Calculated properties

Compound & Symmetry & System & Theory & Remark & Result & expt. \\
\hline
WMoTe4 & Cm & Cr incorporated on the W sublattice (Cr_W), substitution level 1/6 & HSE & doubtful & calculated largest energy gap near the Fermi level 0.859 eV; calculated energy gap between occupied and unoccupied states 0.859 eV; total magnetization of the cell 0.000 μ_B; highest spin magnetic moment among all atomic sites 3.020 μ_B & - \\
Ba2CaMoO6 & I4/m & F incorporated on the O sublattice (F_O) (6-fold site), 16.7% F doping & PW91 & - & calculated largest energy gap near the Fermi level 2.195 eV; calculated energy gap between occupied and unoccupied states 0.000 eV & - \\
LiSr2CoN2 & P4_2/mnm & Ca incorporated on the Li sublattice (Ca_Li), substitution level 1/4 & HSEsol & doubtful: the moment doesn't fit the electron count, so bands are partly filled on this k-mesh & calculated largest energy gap near the Fermi level 1.680 eV; calculated energy gap between occupied and unoccupied states 0.000 eV; total magnetization of the cell 8.25 μ_B; highest spin magnetic moment among all atomic sites 1.846 μ_B & - \\
In3P2As & Imm2 & Si incorporated on the As sublattice (Si_As), 20% Si doping & SCAN & - & calculated largest energy gap near the Fermi level 0.517 eV; calculated energy gap between occupied and unoccupied states 0.000 eV & - \\
wurtzite AlP & P6_3mc & Sn incorporated on the Al sublattice (Sn_Al), substitution level 1/18 & PBEsol+D3(BJ) & - & calculated largest energy gap near the Fermi level 1.516 eV; calculated energy gap between occupied and unoccupied states 0.000 eV & undoped AlP (F-43m): band gap = 2.42 eV (298 K) \\
ilmenite-type ZnTiO3 & - & - & PBE0+D3(BJ) & - & calculated largest energy gap near the Fermi level 5.559 eV; calculated energy gap between occupied and unoccupied states 5.559 eV & band gap = 3.1 eV \\
coesite (SiO2) & C2/c & P incorporated on the O sublattice (P_O) (site 3 of 5), substitution level 1/16 & PBE0@PBE & doubtful & calculated largest energy gap near the Fermi level 3.021 eV & undoped SiO2 (phase not stated): band gap = 9.0 eV (indirect) \\
anti-La2O3-type Mg3Sb2 & - & Li incorporated on the Mg sublattice (Li_Mg) (7-fold site), substitution level 1/27 & mBJ & - & calculated largest energy gap near the Fermi level 0.622 eV; calculated energy gap between occupied and unoccupied states 0.000 eV & undoped Mg3Sb2 (hexagonal, P-3m1): band gap = 0.82 eV \\
LaYO3 & P3m1 & Cd incorporated on the Y sublattice (Cd_Y), substitution level 1/6 & GGA-PBEsol & - & calculated largest energy gap near the Fermi level 3.668 eV; calculated energy gap between occupied and unoccupied states 0.000 eV & - \\
Ti2N2O & Cc & - & HSE & - & calculated largest energy gap near the Fermi level 2.467 eV; calculated energy gap between occupied and unoccupied states 2.467 eV & - \\
β-Si3N4 & - & - & GGA-PBE & - & calculated largest energy gap near the Fermi level 4.274 eV; calculated energy gap between occupied and unoccupied states 4.274 eV & Si3N4 (amorphous): band gap = 5.0 eV (stoichiometric) \\
In2GaP3 & Imm2 & neutral In-on-Ga antisite defect (In_Ga), supercell of 30 atoms & HSE06@PBE & - & calculated largest energy gap near the Fermi level 1.581 eV; calculated energy gap between occupied and unoccupied states 1.581 eV & - \\
calcite LuBO3 & - & Si incorporated on the B sublattice (Si_B), substitution level 1/6 & PBE+D3(BJ) & - & calculated largest energy gap near the Fermi level 2.497 eV; calculated energy gap between occupied and unoccupied states 1.214 eV & - \\
Hg3Zn2SeTe4 & Cm & neutral Zn vacancy (next to 3 Se and 1 Te), 30-atom cell & r²SCAN & - & calculated largest energy gap near the Fermi level 0.383 eV; calculated energy gap between occupied and unoccupied states 0.000 eV & - \\
GaP & R-3m & neutral F at an interstitial site (F_i), supercell of 28 atoms & GGA-PBEsol & - & calculated largest energy gap near the Fermi level 0.825 eV; calculated energy gap between occupied and unoccupied states 0.000 eV & undoped GaP (phase not stated): band gap = 2.32 eV (77 K) \\
TiSiO4 & I-4 & neutral Ti vacancy (V_Ti), supercell of 24 atoms & DFT-LDA & - & calculated largest energy gap near the Fermi level 2.988 eV; calculated energy gap between occupied and unoccupied states 0.000 eV & - \\